formula	case	method	remark	overlayer-induced change in work function ΔW [eV]
pristine (100) facet of Cu	ordered monolayer of the alcohol C10H5F17O (R-OH → RO* + ½ H2, R = 1H,1H,2H,2H-perfluorodecyl), packing density 3.16 molecules/nm², 1 per supercell	optB88-vdW on rev-vdW-DF2 geometries	this kind of calculation missed its lab check; such changes were mostly too negative; noisy by about 0.05 eV	0.51